Computed values

Formula	Theory	Remark	Result	expt.
tetragonal V3B2 (110)/trigonal Nd2O2Se (01-11) contact	r²SCAN+rVV10 with HSE06 band edges	this method failed a lab check: a barrier's change between two metals on one substrate; 4f levels left out	n-SBH 0.684 eV; p-SBH 2.30 eV	-
hexagonal InGaO3	HSE06	-	calculated minimum direct band gap 3.51 eV; calculated band gap in the presence of spin-orbit coupling 3.28 eV	InGaO3 (β-Ga2O3 type, C2/m): band gap = 3.3 eV (approximate)
tetragonal TiAl (110)/tetragonal CsAgO (110)	r²SCAN+rVV10	this method failed a lab check: work of separation	work of separation W_sep 1.94 J m-2	-
Ir (111)/LiCl (001) (rock salt structure) stack	r²SCAN+rVV10	this method failed a lab check: a work of adhesion's change between two substrates	work of separation W_sep 0.450 J m-2; work of adhesion (capped at twice the metal surface energy) 0.447 J m-2; Young contact angle θ_Y 148 °	-
trigonal Si3N4 (10-10) on top of orthorhombic CaSnO3 (001)	r²SCAN+rVV10 with HSE06 band edges	-	valence band offset E_v(Si3N4) − E_v(CaSnO3) 2.47 eV; conduction band offset E_c(Si3N4) − E_c(CaSnO3) 4.40 eV	-
I4/mcm TlInSe2(100) on I-42d CuInSe2(101)	r²SCAN+rVV10	-	work of separation W_sep 0.406 J m-2; shortest interatomic distance across the interface 2.68 Å; interface dipole potential -0.256 eV	-
I4/mmm Pt2Si(100) on Fd-3m Ge(100), fit 3	r²SCAN+rVV10 with HSE06 band edges	this method failed a lab check: a barrier's change between two metals on one substrate	n-SBH 0.735 eV; p-SBH -0.0639 eV	-
cubic ZnTe (110) on top of polar orthorhombic ZrO2 (110)	r²SCAN+rVV10 with HSE06 band edges	-	valence band offset E_v(ZnTe) − E_v(ZrO2) 3.01 eV; conduction band offset E_c(ZnTe) − E_c(ZrO2) -0.459 eV	-
tetragonal V8N (100)/cubic GeTe (100)	r²SCAN+rVV10	-	shortest interatomic distance across the interface 2.52 Å; interface dipole potential 0.265 eV	-
tetragonal Mo3B2 (201)/hexagonal BaAg5 (10-10)	r²SCAN+rVV10	-	work of separation W_sep 2.47 J m-2; shortest interatomic distance across the interface 2.38 Å; Φ(Mo3B2) − Φ(BaAg5) 0.576 eV	-
face-centered cubic Pt (111)/rhombohedral ZnGeO3 (0001)	r²SCAN+rVV10	-	shortest interatomic distance across the interface 2.63 Å; interface dipole potential 0.773 eV	-
Fm-3m Li2S(110) on F-43m CdTe(110)	r²SCAN+rVV10 with HSE06 band edges	-	valence band offset E_v(Li2S) − E_v(CdTe) -1.19 eV; conduction band offset E_c(Li2S) − E_c(CdTe) 1.84 eV	-
InxGa1−xAs (x = 0.8125)/InxAl1−xAs (x = 0.625) interface, pseudomorphic on InP(001)	HSE06 + SOC	-	conduction band offset E_c(In0.625Al0.375As) − E_c(In0.8125Ga0.1875As) 0.475 eV; valence band offset E_v(In0.8125Ga0.1875As) − E_v(In0.625Al0.375As) 0.252 eV; calculated bandgap of In0.8125Ga0.1875As 0.421 eV; calculated bandgap of In0.625Al0.375As 1.15 eV	-
hexagonal Zr (0001)/orthorhombic Bi2TeO5 (100)	r²SCAN+rVV10	-	shortest interatomic distance across the interface 1.86 Å; interface dipole potential 0.331 eV	-
YZn gate on SiO2	r²SCAN	a learned potential made the glass	Φ_m,eff 3.41 eV; work function of the metal surface exposed by separating the interface 2.94 eV; work of separation with slabs frozen at the interface geometry 2.94 J m-2	-
face-centered cubic Pt (110)/tetragonal Mo2N (100), fit 2	r²SCAN+rVV10	-	work of separation W_sep 4.28 J m-2; shortest interatomic distance across the interface 2.49 Å; Φ(Pt) − Φ(Mo2N) 1.39 eV	-
hexagonal MoTe2 (0001)/cubic YNiBi (110)	r²SCAN+rVV10	-	work of separation W_sep 0.763 J m-2; shortest interatomic distance across the interface 2.48 Å; interface dipole potential 0.692 eV	-
cubic CoAl (100)/tetragonal SrGa4 (112)	r²SCAN+rVV10	-	work of separation W_sep 4.28 J m-2; shortest interatomic distance across the interface 2.38 Å; Φ(CoAl) − Φ(SrGa4) 0.582 eV	-
Au (001)/Al2O3 (01−12) (corundum structure) stack	r²SCAN+rVV10	this method failed a lab check: a work of adhesion's change between two substrates	work of separation W_sep 0.880 J m-2; work of adhesion (capped at twice the metal surface energy) 0.879 J m-2; Young contact angle θ_Y 112 °	Au on Al2O3: work of adhesion = 0.53 J/m² (polycrystal, sintered at 1000 C in air)
P-3m1 CaMg2As2(10-11) on Fm-3m RbF(100)	r²SCAN+rVV10 with HSE06 band edges	-	valence band offset E_v(CaMg2As2) − E_v(RbF) 5.78 eV; conduction band offset E_c(CaMg2As2) − E_c(RbF) -0.119 eV	-
InP/InAs1−xPx (x = 0.5625) interface, pseudomorphic on InP(110)	HSE06 + SOC	-	conduction band offset E_c(InAs0.4375P0.5625) − E_c(InP) -0.157 eV; valence band offset E_v(InP) − E_v(InAs0.4375P0.5625) -0.308 eV; calculated bandgap of InP 1.38 eV; calculated bandgap of InAs0.4375P0.5625 0.919 eV	-
F-43m LiAlGe(110) on P63/mmc MoSe2(0001)	r²SCAN+rVV10 with HSE06 band edges	-	valence band offset E_v(LiAlGe) − E_v(MoSe2) 1.06 eV; conduction band offset E_c(LiAlGe) − E_c(MoSe2) -0.0129 eV	-
tetragonal MoSi2 (110)/rhombohedral Ba2NF (0001)	r²SCAN+rVV10	this method failed a lab check: work of separation	work of separation W_sep 1.07 J m-2	-
cubic MgS (100)/cubic Bi2Sn2O7 (110)	r²SCAN+rVV10	-	work of separation W_sep 0.890 J m-2; shortest interatomic distance across the interface 2.00 Å; interface dipole potential 0.0282 eV	-
C2/c SrAl4O7(001) on I-4 BPO4(100)	r²SCAN+rVV10 with HSE06 band edges	-	valence band offset E_v(SrAl4O7) − E_v(BPO4) 1.84 eV; conduction band offset E_c(SrAl4O7) − E_c(BPO4) -2.20 eV	-
monoclinic AlGa3N4 (010) [wurtzite (11-20)] on top of tetragonal AlInP2 (100) [zincblende (110)]	r²SCAN+rVV10 with HSE06 band edges	-	valence band offset E_v(AlGa3N4) − E_v(AlInP2) -1.46 eV; conduction band offset E_c(AlGa3N4) − E_c(AlInP2) 0.0808 eV	-
NaCl-type KH (100)/rhombohedral GeTe (11-20)	r²SCAN+rVV10	-	work of separation W_sep 0.350 J m-2; shortest interatomic distance across the interface 1.61 Å; interface dipole potential -1.37 eV	-
Fm-3m Au(110) on P3221 SiO2(01-11)	r²SCAN+rVV10 with HSE06 band edges	this method failed a lab check: a barrier's change between two metals on one substrate	n-SBH 4.31 eV; p-SBH 3.56 eV	Au on SiO2 (amorphous): Schottky barrier for electrons = 4.1 eV (film, relative to Al barrier set at 3.2 eV, MOS flat-band voltage)
face-centered cubic Pd (110)/orthorhombic Ag3AsS4 (010) contact	r²SCAN+rVV10 with HSE06 band edges	this method failed a lab check: a barrier's change between two metals on one substrate	n-SBH 0.769 eV; p-SBH 0.819 eV	-
trirutile-type MgTa2O6 (100) on top of tetragonal BaTiO3 (100)	r²SCAN+rVV10 with HSE06 band edges	-	valence band offset E_v(MgTa2O6) − E_v(BaTiO3) -0.373 eV; conduction band offset E_c(MgTa2O6) − E_c(BaTiO3) 0.786 eV	-
ZnO	r²SCAN	-	calculated density 5.72 g/cm³; signed distance to the hull of all other phases (positive above) -971 meV/atom; atomization energy per atom 3.79 eV/atom	density = 5.61 g/cm³ (zincite), cohesive energy = 728.18 kJ/mol (atomisation enthalpy at 298 K)
β-(AlxGa1−x)2O3 (x = 0.375)/β-Al1.25In0.5Ga0.25O3 interface, pseudomorphic on β-Al1.25In0.5Ga0.25O3(001)	a dielectric-dependent hybrid + SOC	this method failed a lab check: barrier for holes	valence band offset E_v(β-Al0.75Ga1.25O3) − E_v(β-Al1.25In0.5Ga0.25O3) 0.0881 eV	-